DFT results

When AlYO3 in P3m1 is calculated with GGA-PBE, the electron band mass is 0.39 m0. We ran rev-vdW-DF2 on brucite H2MgO2 and found that its electron band mass is 0.44 m0. When S4SiSn2 in P2_1/c (+4.5% strain along the [010] axis, no transverse cell relaxation) is calculated with LDA, the electron band mass is 0.86 m0. When M'-type LuO4Ta is calculated with GGA-PBEsol, the electron band mass is 1.88 m0. We ran GGA-PBEsol on O6Pb2TiZr in P4/mmm (remark: doubtful) and found that its electron band mass is 0.75 m0. We ran GGA-PBEsol on CdO10Sn4Zn in Amm2 and found that its electron band mass is 0.20 m0. When Ga3InS4 in P3m1 is calculated with LDA (remark: doubtful), the electron band mass is 0.17 m0. When GeO6SnZn2 in R3 (+1.5% biaxial strain in (0001), no Poisson relaxation) is calculated with GGA-PBE, the electron band mass is 0.17 m0. When LaO4PbSc in I4mm (+3% strain along the [001] axis, no transverse cell relaxation) is calculated with GGA-PBE, the electron band mass is 0.44 m0. We ran GGA-PBE on HfSSe3Sn in P3m1 and found that its electron band mass is 0.39 m0. When HfO6Sr2Ti in P4/mmm is calculated with GGA-PBE, the electron band mass is 0.64 m0. We ran GGA-PBEsol on GaAlO3 in P21 (+0.75% uniaxial strain along [100]) and found that its electron band mass is 0.41 m0.